Calculated properties

Within DFT (PBEsol), CaNi2Pd2In6 in Amm2 is found to have a computed VBM–CBM gap of 0.0 eV.